* baddeleyite (ZrO2), La(Zr) defect: HSE06 Δr(La) from the lattice site, q = +1 0.15 Å